At the HSE06 ΔSCF on r²SCAN+rVV10 geometries level, a surface O atom (bonded to 3 Hf, and to Zr of the adsorbate; 0.4 Å below the adsorbate-free surface's top heavy atom) beside intact adsorbed ZrCp(NMe2)3 on bare monoclinic HfO2(-111) (coverage 0.76 per nm²) (remark: its lab check passed, but had no case like this) shows an O 1s core ionization energy (relative to the vacuum level of the surface with no adsorbate, calibrated using one experimental peak) of 535.16 eV and an O 1s binding energy shift relative to the substrate peak of -0.32 eV.